Computed values

a-InGaZnO₄ cooled at a rate of 3 × 10¹² K/s, O atom (bonded to 1 Ga and 2 Zn at 1.85 to 1.93 Å), undefected host, quenched structure no. 2 by LAK on r²SCAN geometries (remark: such values missed their lab check; a learned potential made the glass) -> ¹⁷O quadrupolar coupling constant C_Q 3.66 MHz
m-hafnium(IV) oxide, magnesium on the hafnium site paired with an oxygen-site vacancy, charge -2, on the O site with 4 Hf at 2.14 to 2.25 Å, atom: Mg with 6 O at 2.02 to 2.44 Å, part of the defect by r²SCAN ΔSCF (remark: such values missed their lab check, which had only other elements; the frozen core may make Mg's shifts 10 to 20% too large) -> Mg 2p core-level shift with respect to Mg_Hf in the -2 charge state -0.21 eV, initial-state contribution to the Mg 2p core-level shift relative to substitutional Mg on the Hf site in charge state -2 0.00 eV, final-state component of the Mg 2p CLS (vs. Mg_Hf with q = -2) -0.21 eV